Cs2Pb2TeSe2 (space group C2/m) was studied in r2SCAN+rVV10, where its atomic volume equals 38.5 Å^3/atom.
Within r2SCAN+U, NiFe(PO4)2 (space group R3, no. 146) is found to have an atomic volume of 11.8 Å^3/atom.